Calculated properties

Task: estimate the hybrid DFT (HSE06) result for Hf₃SiO₈ (#215).
Answer: calculated energy gap 6.03 eV

Q: What does hybrid DFT (HSE06) give for KNaGa₂O₄ (#17)?
A: The calculated energy gap is 4.60 eV.

Task: estimate the DFT (r2SCAN) result for ZnInSbTe (Pmn21).
Answer: calculated energy gap 0.68 eV

Task: estimate the r2SCANh result for Ag8CuMg15Ga7SnS32 (P1).
Answer: calculated energy gap 1.89 eV

Q: What does hybrid DFT (HSE06) give for Sr₃PtTi₂O₉ (#12)?
A: The calculated energy gap is 3.40 eV.

Task: estimate the hybrid DFT (HSE06) result for YAP (yttrium orthoaluminate).
Answer: calculated energy gap 7.43 eV

Task: estimate the DFT (r2SCAN) result for In8Ga3N11 (Cmc21).
Answer: calculated energy gap 0.51 eV

Task: estimate the r2SCAN+rVV10 result for Pt17Te31 (P3m1).
Answer: calculated energy gap 0.00 eV

Task: estimate the hybrid DFT (HSE06) result for NaAu(SO₄)₂ (#14).
Answer: calculated energy gap 3.52 eV

Q: What does DFT (r2SCAN) give for Ag₃(SO₄)₄ (#122)?
A: The calculated energy gap is 0.26 eV.

Task: estimate the HSEsol result for Zn₃₀OTe₂₄S₅ (#1).
Answer: calculated energy gap 1.41 eV

Q: What does DFT (r2SCAN) give for NH₄SmI₄ (#13) (remark: 4f levels left out)?
A: The calculated energy gap is 3.46 eV.

Q: What does hybrid DFT (HSE06) give for Sn₅Se₉ (#166)?
A: The calculated energy gap is 0.05 eV.

Q: What does hybrid DFT (HSE06) give for K₂Sr₂Mg₅Ti₂Sb₆TeO₃₀ (#143)?
A: The calculated energy gap is 4.61 eV.

Task: estimate the hybrid DFT (HSE06) result for HfW₃Cl₁₀ (#12).
Answer: calculated energy gap 4.04 eV

Task: estimate the hybrid DFT (HSE06) result for Lu₃V₈PO₂₄ (#1).
Answer: calculated energy gap 2.54 eV

Q: What does r2SCANh give for BiRhHf₁₅Ti₇O₄₈ (#35)?
A: The calculated energy gap is 1.75 eV.

Task: estimate the PBE0 result for copper indium sulfide (#21).
Answer: calculated energy gap 1.92 eV
Experimentally, CuInS2 (chalcopyrite) has a band gap of 1.5 eV (direct, rounded value).

Task: estimate the r2SCAN+rVV10 result for Zn₂InAsSe₂ (#44).
Answer: calculated energy gap 1.06 eV

Task: estimate the hybrid DFT (HSE06) result for GeV₂O₇ (#12).
Answer: calculated energy gap 1.49 eV

Q: What does hybrid DFT (HSE06) give for BiP₉ (#14)?
A: The calculated energy gap is 2.48 eV.

Task: estimate the DFT (r2SCAN) result for ZnBeSi₂N₄ (#7).
Answer: calculated energy gap 5.07 eV

Q: What does HSEsol give for CaAg₂Te₂ (#164)?
A: The calculated energy gap is 1.78 eV.

Task: estimate the DD-RSH-CAM with spin-orbit coupling result for Al₄SeS₃ (#194).
Answer: calculated energy gap 2.45 eV